DFT results

Within rev-vdW-DF2, SiCl$_{2}$SiCl$_{3}$* on Si-terminated TiSi$_{2}$(021) (C49 phase, cell with a < c < b) is found to have a shortest bond from adsorbate Si to surface Si of 2.36 Å, a longest Cl-Si bond length within the adsorbate of 2.09 Å and a Si-Si bond length within the adsorbate of 2.37 Å.
SiHOH adsorbed on Mo/Si-terminated tetragonal MoSi2(110) was studied in rev-vdW-DF2, where its shortest bond from adsorbate Si to surface Si equals 2.28 Å, its shortest bond from adsorbate Si to surface Mo equals 2.58 Å, its shortest bond from adsorbate H to surface Mo equals 1.84 Å, its O-H bond length within the adsorbate equals 0.97 Å, its O-Si bond length within the adsorbate equals 1.66 Å and its Si-H bond length within the adsorbate equals 1.77 Å.